Computed values

thermal ALD of NiSi on Ni/Si-terminated NiSi(111) from NiCp(NO), then Si2Cl6, then H2, doses: 10 Pa for 2 s then 100 Pa for 10 s then 100 Pa for 10 s, with 5 s purges
functional: a mean-field microkinetic model on rev-vdW-DF2 (worse than guessing on published processes)
remark: this model missed its lab check; the model has no sink for the precursor's carbon, so any that stays limits growth; saturation is unsure, as dense layers rebuild the surface; self-limited growth, off the film's composition, with solid C favoured
net GPC (Ni, 300 °C): 0.87 atoms/nm²
net GPC (Si, 300 °C): 0.00 atoms/nm²
net GPC (Ni, 400 °C): 2.4 atoms/nm²
net GPC (Si, 400 °C): 0.00 atoms/nm²